DFT results

Formula  Symmetry  Theory  N 2p orbital occupancy per atom  N 2p-band center vs. VBM (occupied states) [eV]
C6H9N5O4  P-1  r2SCAN+rVV10  3.9  -4.92